r²SCAN+rVV10 gives Y5Tl2Bi2 intermetallic [Cmce, #64] a calculated density of 8.04 g/cm³, an E_hull (compound itself excluded from the hull) of -11 meV atom⁻¹, a cohesive energy of the solid of 4.31 eV atom⁻¹ and a total DOS at the Fermi energy of 0.43 per eV per atom.
HSE06 gives MgScAlO4 [R3m] an average volume per atom of 10.7 Å³ per atom.